DFT results

| Compound | Symmetry | Theory | Remark | K_0 [GPa] | experiment |
|---|---|---|---|---|---|
| ZB indium monoarsenide | - | optB88-vdW | - | 48 | bulk modulus = 57.9 GPa (zincblende) |
| AlIn5As6 | Cm | PET-OMAD-S (machine-learned potential) | - | 55 | - |
| ferroelectric lithium metatantalate | - | DFT (PBE) | - | 123 | bulk modulus = 126.36 GPa (trigonal, 298 K, adiabatic, Hill average of single-crystal elastic constants) |
| ordered InAs₀.₈Sb₀.₂ | I4̄m2 | MACE-MPA-0 (machine-learned potential) | - | 49 | - |
| In4Al2Se3S3 | Cm | PET-OMat-S+D3(BJ) (machine-learned potential) | - | 30 | - |
| Ge₃SSeTe | Cm | PET-OMAD-S (machine-learned potential) | - | 42 | - |
| ordered Sn₀.₅Si₀.₅O₂ | C2 | MACE-MPA-0 (machine-learned potential) | - | 35 | - |
| ordered Ga₀.₈Al₀.₂P₀.₆Sb₀.₄ | Cm | PET-OMAD-S+D3(BJ) (machine-learned potential) | - | 70 | - |
| Li₃Ga₂AlSO₅ | P1 | SevenNet-0 (machine-learned potential) | - | 108 | - |
| CoNi3Ge2Si2 | Pm | SevenNet-0 (machine-learned potential) | - | 147 | - |
| ordered Mg₀.₅Cd₀.₅I₂ | C2/m | PET-OMat-S+D3(BJ) (machine-learned potential) | - | 19 | - |
| Y₂Sc₂Si₃ | P6̄m2 | r2SCAN meta-GGA | - | 65 | - |
| PtAuIn₄ | R3̄m | MACE-MPA-0 (machine-learned potential) | - | 65 | - |
| CsErS4 | P4/nbm | MACE-MPA-0 (machine-learned potential) | not the ground state | 42 | - |
| Ga₂AlP₂As | P3m1 | GFN1-xTB (tight binding) | - | 58 | - |
| AuCuSn₂ | Imm2 | PET-OMat-S (machine-learned potential) | - | 75 | - |
| CdAs₂ (cadmium diarsenide) | I4₁22 | DFT (PBEsol) | - | 45 | - |
| B₃PN₂ | Cmc2₁ | DFT (PBE) | - | 264 | - |
| HfZr2TiN4 | R3m | MACE-MPA-0 (machine-learned potential) | - | 259 | - |
| HfMoFe₂Sb₂ | R3m | DFT (PBEsol) | - | 173 | - |
| ScInGa₂Al₄P₈ | Pm | GFN1-xTB (tight binding) | - | 69 | - |
| SrPtZnGa | R3m | DFT (PBEsol) | - | 67 | - |
| Pt5Rh3 | I4/mmm | PET-OMAD-S (machine-learned potential) | - | 268 | - |
| Ag₃Cu₃Sn₂ | Pm | PET-OMAD-S (machine-learned potential) | - | 100 | - |